Simulation summary

| crystal | symmetry | system | theory | d_min(N-Mo) [angstrom] |
|---|---|---|---|---|
| molybdenum | Im-3m, no. 229 | substitutional-interstitial W-N pair (W on the Mo site), supercell of 108 sites, pair distance 4.85 Å, 1 shared host neighbour, N with 6 neighbouring Mo | r²SCAN | 1.94 |